compound & case & theory & remark & monolayer formation energy per molecule from the uncoated substrate and the vapor (negative values favorable) [eV] \\
\hline
clean ($\bar{1}$11) surface of monoclinic HfO$_2$ & ordered monolayer of the amine C8H19N (R-NH2 → RNH2*, R = octyl), 4.58 molecules per nm², 2 per cell & optB88-vdW on rev-vdW-DF2 geometries & not checked against measurements & -1.95 \\
bare Cu(100) & ordered monolayer of the phosphonic acid C11H25O3P (R-PO(OH)2 → RPO3H* + ½ H2, R = undecyl), 5.26 molecules per nm², 2 per cell & r²SCAN+rVV10 on rev-vdW-DF2 geometries & not checked against measurements; a proton has passed between the heads, so the equation gives their average form & -2.87 \\